First-principles data

compound; system; method; remark; transition-state energy referenced to the vapor-phase reactant [eV]
BH3* dissociation to BH2* + H* on (CH3)3CN/Mo(110) with 2.9 (CH3)3CN species/nm²; 1.75 nm² of surface per periodic cell; rev-vdW-DF2; "this method missed its lab check on clean surfaces' barriers; the barrier may be too high, as the path starts above the reactants' lowest state; any barrier to entering the layer is left out"; -2.46
reaction Ru(PhEt)(chd)* → Ru(cyclo[CH2CHCHCHCHCH])(PhEt)* + H* on Ru(0001) precovered with 7.5 NH per nm²; 1.59 nm² cell, PhEt: ethylbenzene, chd: 1,3-cyclohexadiene; rev-vdW-DF2; "this method missed its lab check on clean surfaces' barriers; any barrier to entering the layer is left out"; -0.17